{"formula": "LiMgPdSn-type FeCoRuSi", "xc": "r2SCAN+rVV10", "ΔHf [eV per atom]": -0.42}
{"formula": "Sb2S3", "sg": "Pmmn", "case": "no spin", "xc": "r2SCAN+rVV10", "ΔHf [eV per atom]": -0.25, "expt.": "Sb2S3 (amorphous): formation enthalpy -147 kJ/mol, or -0.305 eV/atom (298 K)"}
{"formula": "GeBPO₅", "sg": "P2₁2₁2₁", "case": "without spin polarization", "xc": "r2SCAN+rVV10", "ΔHf [eV per atom]": -2.17}
{"formula": "Fe₃N₃H₂", "sg": "P1", "xc": "r²SCAN", "ΔHf [eV per atom]": -0.07}
{"formula": "AcMnN2", "sg": "C2", "xc": "r²SCAN", "ΔHf [eV per atom]": -1.06}
{"formula": "FeBe₄Ge", "sg": "F-43m", "xc": "r²SCAN", "ΔHf [eV per atom]": 0.02}
{"formula": "Y₄B", "sg": "P2/m", "xc": "r²SCAN", "ΔHf [eV per atom]": -0.17}
{"formula": "TiSnO2", "sg": "P21", "xc": "r2SCAN+U+rVV10", "ΔHf [eV per atom]": -2.41}
{"formula": "Sc₄Mg₃Ag₃", "sg": "P4/mmm", "xc": "r²SCAN", "ΔHf [eV per atom]": -0.17}
{"formula": "BaFe₄As₄", "sg": "P4/mmm", "xc": "GGA-PBEsol", "ΔHf [eV per atom]": -0.31}
{"formula": "Zn₂ZrGeN₄", "sg": "Cc", "xc": "r²SCAN", "ΔHf [eV per atom]": -0.70}
{"formula": "FeSc₃O₆", "sg": "R-3", "xc": "r2SCAN+U", "ΔHf [eV per atom]": -3.37}